{"compound": "orthorhombic Co₃Ir₃V₂", "space_group": "Pmmm, No. 47", "method": "r2SCAN", "unscreened plasma frequency [eV]": 3.76, "root-mean-square Fermi velocity [×10⁵ m/s]": 3.90, "ρλ [×10⁻¹⁶ Ω m²]": 14.5, "smallest intraband plasma frequency [eV]": 2.87, "maximum Drude plasma frequency [eV]": 4.22, "electrical resistivity times electron mean free path (ρ·λ) for transport along the best axis [×10⁻¹⁶ Ω m²]": 10.9}
{"compound": "orthorhombic Au₆PdZn₅", "space_group": "Cmmm, No. 65", "method": "r2SCAN", "calculated energy gap [eV]": 0.00}
{"compound": "tetragonal FeIrRh", "space_group": "I4mm, No. 107", "method": "r2SCAN", "CIELAB lightness L*": 88, "CIELAB a*": 0.00, "b* value": 1, "CIE 1976 a,b chroma": 1}
{"compound": "CdGe5Br12", "space_group": "C2/m", "method": "r2SCAN+rVV10", "mean Bader basin volume V_Bader of Cd [Å^3]": 16.9, "mean Bader basin volume V_Bader of Ge [Å^3]": 17.5, "mean Bader basin volume V_Bader of Br [Å^3]": 34.8}
{"compound": "Y2Pt4Ga3Sn", "space_group": "P-4m2", "method": "r2SCAN", "bulk modulus [GPa]": 141}
{"compound": "triclinic Ag₃K₇O₈", "space_group": "P1, No. 1", "method": "r2SCAN", "CBM effective mass [mₑ]": 13.00}
{"compound": "triclinic C₈H₈Cl₂CuNO₂", "space_group": "P1̄, No. 2", "method": "r2SCAN+rVV10 shifted to the HSE06 gap", "refractive index at 589 nm at 31° to the c axis": 1.79, "n(589 nm) at 29° from the b axis": 1.87, "refractive index at 589 nm in a direction 50° from the a axis": 2.18}
{"compound": "YVPt6", "space_group": "P4/mmm", "method": "r2SCAN", "largest magnetic moment from the spin density integrated over an atomic sphere [μB]": 1.44}